ωB97M-V//ωB97X-D3(BJ) gives the gas-phase dissociation Ga(OH2)⁺ → Ga⁺ + H2O (remark: not checked against measurements) a dissociation energy at 0 K of 1.03 eV.

ωB97M-V//ωB97X-D3(BJ) gives the gas-phase dissociation HfCl2(NMe2)2⁻ → HfCl2(NMe2) + NMe2⁻ (remark: not checked against measurements) a dissociation energy at 0 K of 3.78 eV.